First-principles data

Task: estimate the PBE0-D3(BJ)/SMD//B3LYP-D4 result for Si–O bond cleavage in Si(OSiH3)(OH)2-OH (a cluster model of SiO2) by aqueous F⁻ in the presence of NH4⁺ (3 extra explicit H2O, [preassociated etchant] = 1 M, associative mechanism) (remark: this method missed its lab check; the change with temperature is unreliable).
Answer: log10 of the Eyring rate per bond in s⁻¹ (80 °C, 1 mol/L of preassociated etchant) 2.9

Task: estimate the ωB97M-V/C-PCM//B3LYP-D4 result for the aqueous cleavage of the Al-N bond of AlF2(H2O)-NHAl(OH)2(H2O) (a cluster model of AlN) by water (3 further explicit waters, in pure water, hydrolysis) (remark: this method missed its lab check; the change with temperature is unreliable; the metal has fewer neighbors than in many solids, so may react far more easily than its film; the metal may hold too few waters; ωB97M-V's barriers on metals are below measured ones; forms with a further bridge, which can be much lower, were left out).
Answer: log10 of the Eyring rate per bond in s⁻¹ (80 °C, in pure water) 4.8 and log10 of the Eyring rate per bond in s⁻¹ (160 °C, in pure water) 6.3

Task: estimate the r2SCAN-D4/SMD//B3LYP-D4 result for Si–O bond cleavage in SiF3-OSi(OH)3 (a cluster model of SiO2) by OH⁻ in aqueous solution (6 additional explicit H₂O, etchant at 1 mol L⁻¹, associative reaction path) (remark: this method missed its lab check; the change with temperature is unreliable).
Answer: log10 of the Eyring rate per bond in s⁻¹ (80 °C, 1 mol/L of etchant) 5.4

Task: estimate the r2SCAN-D4/SMD//B3LYP-D4 result for Ge–Ge oxidation in GeH2(GeH3)–GeH3 (Ge cluster model) by HO2⁻(aq) (no additional explicit waters, 1 M etchant, concerted oxidation) (remark: this method missed its lab check; the change with temperature is unreliable; with so few waters the barrier may be far off; ωB97M-V's barriers for Ge and SiGe are far above those from measured etch rates).
Answer: log10 of the Eyring rate per bond in s⁻¹ (80 °C, 1 mol/L of etchant) 5.2

Q: What does PBE0-D3(BJ)/SMD//B3LYP-D4 give for the breaking of the Si–O linkage by H3PO4 in water for phosphosilicate glass modeled as the SiF3-OPO(OH)2 cluster (3 additional explicit H₂O, etchant at 1 mol L⁻¹, associative reaction path) (remark: this method missed its lab check; the change with temperature is unreliable)?
A: The log10 of the Eyring rate per bond in s⁻¹ (80 °C, 1 mol/L of etchant) is 7.5 and the log10 of the Eyring rate per bond in s⁻¹ (160 °C, 1 mol/L of etchant) is 8.5.

Q: What does r2SCAN-D4/SMD//B3LYP-D4 give for HF2⁻ attack on Si(OH)3-OH in aqueous solution with Si–O bond cleavage (2 additional explicit H₂O, etchant at 1 mol L⁻¹, associative reaction path) (remark: this method missed its lab check; the change with temperature is unreliable)?
A: The log10 of the Eyring rate per bond in s⁻¹ (80 °C, 1 mol/L of etchant) is 5.1.

Q: What does PBE0-D3(BJ)/SMD//B3LYP-D4 give for aqueous Sn-O scission with F⁻ as the etching species (Sn(OH)3-OSn(OH)3 cluster for SnO2) (6 added explicit waters, c(etchant) = 1 mol/L, via initial addition of the new group to the metal) (remark: this method missed its lab check; the change with temperature is unreliable; rough, as its top isn't a saddle; the metal has fewer neighbors than in many solids, so may react far more easily than its film; the metal may hold too few waters; ωB97M-V's barriers on metals are below measured ones; forms with a further bridge, which can be much lower, were left out)?
A: The log10 of the Eyring rate per bond in s⁻¹ (80 °C, 1 mol/L of etchant) is 6.7.

Q: What does LC-ωPBE-D3(BJ)/SMD//B3LYP-D4 give for H3PO4-promoted aqueous Ge-Ge hydrolysis in germanium modeled as the Ge(OH)3-GeH3 cluster (3 additional explicit H₂O, etchant at 1 mol L⁻¹, associative reaction path) (remark: this method missed its lab check; the change with temperature is unreliable; ωB97M-V's barriers for Ge and SiGe are far above those from measured etch rates)?
A: The log10 of the Eyring rate per bond in s⁻¹ (80 °C, 1 mol/L of etchant) is -14.3 and the log10 of the Eyring rate per bond in s⁻¹ (160 °C, 1 mol/L of etchant) is -11.2.

Task: estimate the ωB97M-V/C-PCM//B3LYP-D4 result for the Si-H bond of Si(SiH3)2F-H, a model cluster for silicon, oxidized by aqueous peroxyacetic acid in the presence of HF (3 additional explicit water molecules, 1 M preassociated etchant, stepwise oxidation) (remark: this method missed its lab check; the change with temperature is unreliable).
Answer: log10 of the Eyring rate per bond in s⁻¹ (80 °C, 1 mol/L of preassociated etchant) -4.7

Task: estimate the LC-ωPBE-D3(BJ)/SMD//B3LYP-D4 result for aqueous Ta-O scission with F⁻ as the etching species (TaO(OH)2-OTaO(OH)2 cluster for Ta2O5) (6 added explicit waters, c(etchant) = 1 mol/L, via initial addition of the new group to the metal) (remark: this method missed its lab check; the change with temperature is unreliable; the metal has fewer neighbors than in many solids, so may react far more easily than its film; the metal may hold too few waters; ωB97M-V's barriers on metals are below measured ones; forms with a further bridge, which can be much lower, were left out).
Answer: log10 of the Eyring rate per bond in s⁻¹ (80 °C, 1 mol/L of etchant) 4.6

Task: estimate the DLPNO-CCSD(T)/CBS//B3LYP-D4 plus ωB97M-V/SMD solvation result for rupture of the silicon–carbon bond of the low-k organosilicate model compound Si(OH)3-CH3 by the OH⁻ anion in an aqueous medium (associative path, 1 extra explicit water, 1 M etchant) (remark: this method missed its lab check; the change with temperature is unreliable; B3LYP-D4 and ωB97M-V disagree, so the saddle may be misplaced; with so few waters the barrier may be far off).
Answer: log10 of the Eyring rate per bond in s⁻¹ (80 °C, 1 mol/L of etchant) -3.9

Q: What does r2SCAN-D4/SMD//B3LYP-D4 give for the aqueous cleavage of the Si-Ge bond of SiH2-Ge on an edge of a ten-atom cage cut from silicon and capped with H, as on a (100) face, with Si elsewhere (a cluster model of SiGe) by F⁻ (3 additional explicit H₂O, etchant at 1 mol L⁻¹, associative reaction path) (remark: this method missed its lab check; the change with temperature is unreliable; ωB97M-V's barriers for Ge and SiGe are far above those from measured etch rates)?
A: The log10 of the Eyring rate per bond in s⁻¹ (80 °C, 1 mol/L of etchant) is -0.3.

Q: What does LC-ωPBE-D3(BJ)/SMD//B3LYP-D4 give for the aqueous cleavage of the In-As bond of In(OH)2(H2O)-AsH2 (a cluster model of InAs) by H2SO4 (3 further explicit waters, etchant at 1 mol/L, its parts already together, a path on which the metal first binds the new group) (remark: this method missed its lab check; the metal has fewer neighbors than in many solids, so may react far more easily than its film; the metal may hold too few waters; ωB97M-V's barriers on metals are below measured ones)?
A: The log10 of the Eyring rate per bond in s⁻¹ (25 °C, 1 mol/L of preassociated etchant) is -0.5.

Q: What does LC-ωPBE-D3(BJ)/SMD//B3LYP-D4 give for Ge–Si bond cleavage in Ge(SiH3)(OH)2-SiH3 (a cluster model of SiGe) by OH⁻ in aqueous solution (no added explicit water, 1 mol L⁻¹ etchant, associative reaction path) (remark: this method missed its lab check; the change with temperature is unreliable; with so few waters the barrier may be far off; ωB97M-V's barriers for Ge and SiGe are far above those from measured etch rates)?
A: The log10 of the Eyring rate per bond in s⁻¹ (80 °C, 1 mol/L of etchant) is 4.1.

Q: What does PBE0-D3(BJ)/SMD//B3LYP-D4 give for rupture of the silicon–carbon bond of the low-k organosilicate model compound Si(OSiH3)(OH)2-CH3 by the NH2O⁻ anion in an aqueous medium (3 additional explicit H₂O, etchant at 1 mol L⁻¹, associative reaction path) (remark: this method missed its lab check; the change with temperature is unreliable; B3LYP-D4 and ωB97M-V disagree, so the saddle may be misplaced)?
A: The log10 of the Eyring rate per bond in s⁻¹ (80 °C, 1 mol/L of etchant) is -10.0.

Q: What does r2SCAN-D4/SMD//B3LYP-D4 give for neutral W–O bond hydrolysis in WO2(OH)–OWO2OH (WO3 cluster model) in water (model with 3 extra explicit waters, bond hydrolysis in pure water) (remark: this method missed its lab check; the change with temperature is unreliable; the metal has fewer neighbors than in many solids, so may react far more easily than its film; the metal may hold too few waters; ωB97M-V's barriers on metals are below measured ones; forms with a further bridge, which can be much lower, were left out)?
A: The log10 of the Eyring rate per bond in s⁻¹ (80 °C, in pure water) is 7.8 and the log10 of the Eyring rate per bond in s⁻¹ (160 °C, in pure water) is 8.5.

Task: estimate the LC-ωPBE-D3(BJ)/SMD//B3LYP-D4 result for B–O bond cleavage in BF2-OSi(OH)3 (a borosilicate glass cluster model) by H2PO4⁻ in aqueous solution (3 additional explicit H₂O, etchant at 1 mol L⁻¹, associative reaction path) (remark: this method missed its lab check; the change with temperature is unreliable; rough, as its top isn't a saddle).
Answer: log10 of the Eyring rate per bond in s⁻¹ (80 °C, 1 mol/L of etchant) 1.4 and log10 of the Eyring rate per bond in s⁻¹ (160 °C, 1 mol/L of etchant) 3.7

Q: What does LC-ωPBE-D3(BJ)/SMD//B3LYP-D4 give for aqueous cleavage of the Si-H bond of SiH-H at an edge of a ten-atom, H-capped silicon cage mimicking a (100) face, by HF2⁻ (3 additional explicit H₂O, etchant at 1 mol L⁻¹, associative reaction path) (remark: this method missed its lab check; the change with temperature is unreliable)?
A: The log10 of the Eyring rate per bond in s⁻¹ (80 °C, 1 mol/L of etchant) is -1.2.

Q: What does ωB97M-V/C-PCM//B3LYP-D4 give for the aqueous cleavage of the Si-N bond of Si(NH2)2-NH in the ring Si(NH2)2NH(SiH2NH)3 (a cluster model of silicon nitride) by HF2⁻ (3 further explicit waters, etchant at 1 mol/L, associative path) (remark: this method missed its lab check; the change with temperature is unreliable; probably overstates the barrier, as another protonated group would leave first; ωB97M-V's Si-N barriers are far below those from measured etch rates)?
A: The log10 of the Eyring rate per bond in s⁻¹ (80 °C, 1 mol/L of etchant) is 2.5.

Q: What does ωB97M-V/C-PCM//B3LYP-D4 give for the aqueous cleavage of the In-O bond of In(OH)2(H2O)-OIn(OH)2(H2O) (a cluster model of In2O3) by oxalic acid (3 further explicit waters, etchant at 1 mol/L, a path on which the metal first binds the new group) (remark: this method missed its lab check; the change with temperature is unreliable; the metal has fewer neighbors than in many solids, so may react far more easily than its film; the metal may hold too few waters; ωB97M-V's barriers on metals are below measured ones; forms with a further bridge, which can be much lower, were left out)?
A: The log10 of the Eyring rate per bond in s⁻¹ (80 °C, 1 mol/L of etchant) is 4.2.

Task: estimate the ωB97M-V/C-PCM//B3LYP-D4 result for the HO2⁻-mediated scission of Ta-N in TaO(OH)2-NHTaO(OH)2 (oxidised-surface cluster model of Ta nitride) in water, without breaking the O-O bond of HO2⁻ (3 added explicit waters, c(etchant) = 1 mol/L, via initial addition of the new group to the metal) (remark: this method missed its lab check; the change with temperature is unreliable; the metal has fewer neighbors than in many solids, so may react far more easily than its film; the metal may hold too few waters; ωB97M-V's barriers on metals are below measured ones; forms with a further bridge, which can be much lower, were left out).
Answer: log10 of the Eyring rate per bond in s⁻¹ (80 °C, 1 mol/L of etchant) 3.8

Q: What does r2SCAN-D4/SMD//B3LYP-D4 give for the aqueous cleavage of the Ge-O bond of Ge(OH)3-OGe(OH)3 (a cluster model of GeO2) by water (1 further explicit water, in pure water, associative path) (remark: this method missed its lab check; the change with temperature is unreliable)?
A: The log10 of the Eyring rate per bond in s⁻¹ (80 °C, in pure water) is 3.4 and the log10 of the Eyring rate per bond in s⁻¹ (160 °C, in pure water) is 3.6.

Q: What does PBE0-D3(BJ)/SMD//B3LYP-D4 give for Al–N bond cleavage in Al(OH)2(H2O)-NHAl(OH)2(H2O) (a cluster model of AlN) by HF2⁻ in aqueous solution (3 added explicit waters, c(etchant) = 1 mol/L, via initial addition of the new group to the metal) (remark: this method missed its lab check; the metal has fewer neighbors than in many solids, so may react far more easily than its film; the metal may hold too few waters; ωB97M-V's barriers on metals are below measured ones; forms with a further bridge, which can be much lower, were left out)?
A: The log10 of the Eyring rate per bond in s⁻¹ (25 °C, 1 mol/L of etchant) is 5.7.

Q: What does PBE0-D3(BJ)/SMD//B3LYP-D4 give for aqueous Mo-O scission with HF as the etching species (MoO2(OH)-OMoO2OH cluster for MoO3) (2 added explicit waters, c(etchant) = 1 mol/L, via initial addition of the new group to the metal) (remark: this method missed its lab check; the change with temperature is unreliable; the metal has fewer neighbors than in many solids, so may react far more easily than its film; the metal may hold too few waters; ωB97M-V's barriers on metals are below measured ones; forms with a further bridge, which can be much lower, were left out)?
A: The log10 of the Eyring rate per bond in s⁻¹ (80 °C, 1 mol/L of etchant) is 6.0.